Simulation summary

- A15 Ta3Sn: rMS-RPBEl near-Fermi-level density of states (DOS, window half-width ≈ 0.4 eV) 0.974 states/eV per atom